DFT results

Ti-Hg-Sn compound Ti2HgSn [Pmmm]
functional: DFT-LDA
N(E) within ~0.4 eV of EF: 0.802 states/eV per atom

Li-Ag-Ga compound LiAg2Ga [Fm-3m], Sn substitutional on Ga (Sn_Ga), 1 in 8
functional: DFT (PBEsol)
N(E) within ~0.4 eV of EF: 0.268 states/eV per atom

Ru-Cu-Al compound RuCuAl4 [R-3m]
functional: revPBE
N(E) within ~0.4 eV of EF: 0.404 states/eV per atom

hafnium tantalum titanium silicide Hf3TaTi4Si8 [Pm], neutral Ta interstitial (Ta_i), 32-atom cell
functional: LAK
N(E) within ~0.4 eV of EF: 0.378 states/eV per atom

CGeSi2 [P-4m2]
functional: DFT (PBE)
N(E) within ~0.4 eV of EF: 0.191 states/eV per atom

tetragonal OSn, Sb substitutional on Sn (Sb_Sn), 25% Sb
functional: LDA+SOC
N(E) within ~0.4 eV of EF: 0.223 states/eV per atom

SSe3Ta2 [P3m1], As substitutional on Se (As_Se) (site 3 of 3), 1 in 12
functional: r2SCAN meta-GGA
remark: doubtful
N(E) within ~0.4 eV of EF: 0.597 states/eV per atom

SrAlGe [P-6m2]
functional: r2SCAN meta-GGA
N(E) within ~0.4 eV of EF: 0.366 states/eV per atom

osmium ruthenium boride OsRu3B8 [Amm2], Mn substitutional on Ru (Mn_Ru) (site 2 of 2), 1 in 9
functional: r2SCAN meta-GGA
N(E) within ~0.4 eV of EF: 0.202 states/eV per atom

Al2Ga2N3P [P3m1]
functional: PBE+D3(BJ)
N(E) within ~0.4 eV of EF: 0.071 states/eV per atom

As2Cu4P2Ti [P4/mmm], neutral Ti vacancy (V_Ti), 36-atom cell
functional: DFT (PBEsol)
N(E) within ~0.4 eV of EF: 0.396 states/eV per atom

Na-Li-Ga compound NaLiGa8 [C2/m], neutral Li interstitial (Li_i), 30-atom cell
functional: r²SCAN+D4
N(E) within ~0.4 eV of EF: 0.176 states/eV per atom

tin platinum selenide SnPtSe4, Bi substitutional on Sn (Bi_Sn) in a sheet, 16.7% Bi
functional: DFT (PBEsol)
N(E) within ~0.4 eV of EF: 0.122 states/eV per atom

211 MAX phase AlCV2, Hg substitutional on Al (Hg_Al), 1 in 8
functional: DFT (PBEsol)
N(E) within ~0.4 eV of EF: 0.574 states/eV per atom

niobium molybdenum sulfide NbMo3S8 [P-6m2], neutral Mo vacancy (V_Mo) (site 1 of 2), 36-atom cell
functional: GFN1-xTB (tight binding)
remark: doubtful: it relaxed to a cell whose proportions differ from the given one's by over 8%
N(E) within ~0.4 eV of EF: 0.455 states/eV per atom

vanadium niobium sulfide VNbS4 [P-6m2], W substitutional on Nb (W_Nb), 1 in 4
functional: r2SCAN meta-GGA
N(E) within ~0.4 eV of EF: 0.363 states/eV per atom
spin polarisation in the vicinity of the Fermi level: -2.09 %
total spin magnetic moment of the cell: 4.138 Bohr magnetons
largest local spin magnetic moment μ_spin: 0.993 Bohr magnetons